DFT results

N-covered Ge(100) at 3.1 N atoms/nm², starting from the clean p(2×2) buckled-dimer surface, cell area 1.28 nm² | r²SCAN+rVV10 (remark: a rebuilt layer, which a real surface needn't reach; from a provisional projection) | average ICOHP between added N and its bonded Ge neighbors (3 in all, at least one more than 0.6 Å above it): -6.76 eV | average N-Ge bond order (ICOBI) for added N bonded to 3 Ge (at least one of them more than 0.6 Å above the N): 0.90